Computed values

Experiment gives InP (F-43m) a surface energy of 0.86 J/m² ((110) face, fracture surface energy). At the GGA-PBEsol level, the (110) surface of rock-salt InP in Fm-3m (9.8 Å film) (remark: doubtful: it includes the strain energy of another functional's geometry) shows a surface energy of 0.77 J/m².
When BN (cubic, F-43m) is measured, the electron affinity is -0.3 eV. At the r²SCAN level, a sheet of BN in P-6m2 (5 layers) shows an electron affinity of 1.07 eV.